DFT-PBE run on ordered Zr0.2Ti0.8N [Immm], (001) slab, slab thickness = 22.9 Å finished: mean distance to the nearest neighbour = 2.100 Å, distance between the film's outermost nuclei = 21.37 Å, shortest distance between two atoms = 1.988 Å
PBE+D3(BJ) run on ordered In0.5Ga0.5Se [P-3m1], nanosheet, 1L finished: mean distance to the nearest neighbour = 2.574 Å, height between the outermost atoms = 5.132 Å, lattice constant a = 3.892 Å
DFT-r2SCAN run on GeCSi6 [Cm], (010) surface, 5.5 Å film finished: mean distance to the nearest neighbour = 2.098 Å, distance between the film's outermost nuclei = 4.531 Å, shortest distance between two atoms = 1.781 Å
DFT-PBEsol run on S3 Se1 Te1 Zn5 [Imm2], (100) slab, slab thickness = 3.9 Å finished: mean distance to the nearest neighbour = 2.297 Å, distance between the film's outermost nuclei = 3.368 Å, shortest distance between two atoms = 2.236 Å
DFT-PBEsol run on low cristobalite (silica), (100) slab, slab thickness = 10.1 Å finished: mean distance to the nearest neighbour = 1.583 Å, distance between the film's outermost nuclei = 9.252 Å, shortest distance between two atoms = 1.531 Å
DFT-PBEsol run on TiS2 [I-42d], (110) surface, 7.6 Å film finished: mean distance to the nearest neighbour = 2.250 Å, distance between the film's outermost nuclei = 5.202 Å, shortest distance between two atoms = 2.199 Å
DFT-PBEsol run on Mg5ZnO6, (100) film, about 13 Å thick, with Cd for the outermost Mg finished: mean distance to the nearest neighbour = 2.102 Å, height between the outermost atoms = 12.76 Å, distance from a replaced site to the nearest atom of the rest of the film = 2.173 Å
DFT-PBEsol run on Ni1 Pt1 Si2, (010)-oriented film, ~12 Å thick, indexed on the ordered crystal's axes, outermost Pt replaced by Co finished: mean distance to the nearest neighbour = 2.259 Å, height between the outermost atoms = 9.659 Å, distance from a replaced site to the nearest atom of the rest of the film = 2.208 Å
DFT-PBEsol run on Ir1 Pt1 [Pmmn], (010) slab, slab thickness = 9.6 Å finished: mean distance to the nearest neighbour = 2.655 Å, distance between the film's outermost nuclei = 7.703 Å, shortest distance between two atoms = 2.620 Å
DFT-PBEsol run on Al1 Ga1 Li2 O4 [C2/m], (010) slab, slab thickness = 5.7 Å finished: mean distance to the nearest neighbour = 1.866 Å, distance between the film's outermost nuclei = 4.598 Å, shortest distance between two atoms = 1.755 Å
DFT-PBE run on simple cubic germanium [Pm-3m], (001) slab, slab thickness = 16.3 Å (remark: doubtful: the k-mesh, or the interpolation on it, may be too coarse) finished: mean distance to the nearest neighbour = 2.634 Å, distance between the film's outermost nuclei = 13.34 Å
DFT-PBEsol run on HfZrSi2 [Pmc21], (010) surface, 5.2 Å film finished: mean distance to the nearest neighbour = 2.546 Å, distance between the film's outermost nuclei = 4.193 Å, shortest distance between two atoms = 2.408 Å
DFT-PBEsol run on ordered Sc0.5In0.5N [P4/mmm], (110) slab, slab thickness = 11.4 Å finished: mean distance to the nearest neighbour = 2.227 Å, distance between the film's outermost nuclei = 9.194 Å, shortest distance between two atoms = 2.153 Å
PBE+D3(BJ) run on 1T-hafnium diselenide [P-3m1], nanosheet, 2L finished: mean distance to the nearest neighbour = 2.669 Å, height between the outermost atoms = 9.272 Å, mean spacing of the layers = 6.104 Å
DFT-PBE run on bcc Fe [Im-3m], (001) surface, 21.3 Å film finished: mean distance to the nearest neighbour = 2.455 Å, distance between the film's outermost nuclei = 19.99 Å, shortest distance between two atoms = 2.443 Å
DFT-r2SCAN run on YAlO3 [R-3c], (11-20) surface, 10.6 Å film finished: mean distance to the nearest neighbour = 1.932 Å, distance between the film's outermost nuclei = 9.780 Å, shortest distance between two atoms = 1.810 Å
DFT-PBEsol run on Ge1 Mo1 Si1 [I4mm], (110) slab, slab thickness = 11.5 Å finished: mean distance to the nearest neighbour = 2.567 Å, distance between the film's outermost nuclei = 9.378 Å, shortest distance between two atoms = 2.498 Å
DFT-PBEsol run on Ge1 Ni1 Pt1 Si1 [P21/m], (010) slab, slab thickness = 7.0 Å finished: mean distance to the nearest neighbour = 2.304 Å, distance between the film's outermost nuclei = 5.485 Å, shortest distance between two atoms = 2.240 Å
DFT-PBEsol run on ferroelectric lithium niobate, (11-20) slab, slab thickness = 5.1 Å finished: mean distance to the nearest neighbour = 1.852 Å, distance between the film's outermost nuclei = 4.716 Å, shortest distance between two atoms = 1.784 Å
DFT-PBE run on Bi1 Ga2 Sb1 Te6, nanosheet finished: mean distance to the nearest neighbour = 2.791 Å, height between the outermost atoms = 8.008 Å, lattice constant a = 4.191 Å, lattice constant b = 7.318 Å, mean distance from Bi to its 6 nearest neighbours = 3.173 Å, mean distance from Ga to its 6 nearest neighbours = 3.079 Å
PBE+D3(BJ) run on As1 Br1 Ta1 [R3m], nanosheet, 1L finished: mean distance to the nearest neighbour = 2.612 Å, height between the outermost atoms = 3.463 Å, lattice constant a = 3.454 Å
DFT-PBE run on Bi2Sb2Se3Te3 [Cm], (010) surface, 6.3 Å film finished: mean distance to the nearest neighbour = 2.759 Å, distance between the film's outermost nuclei = 6.568 Å, shortest distance between two atoms = 2.483 Å
DFT-PBE run on Hf1 S2 Se2 Sn1, nanosheet finished: mean distance to the nearest neighbour = 2.609 Å, height between the outermost atoms = 3.269 Å, lattice constant a = 7.435 Å, lattice constant b = 7.546 Å, mean distance from S to its 3 nearest neighbours = 2.595 Å, mean distance from Se to its 3 nearest neighbours = 2.715 Å
DFT-PBE run on Co1 Rh1 [P-6m2], (11-20) slab, slab thickness = 5.3 Å finished: mean distance to the nearest neighbour = 2.470 Å, distance between the film's outermost nuclei = 4.036 Å, shortest distance between two atoms = 2.416 Å